Computed values

r²SCAN gives Sc2Hf8Sn2N9 (space group P4/mmm) a cell volume per atom of 14 Å3/atom.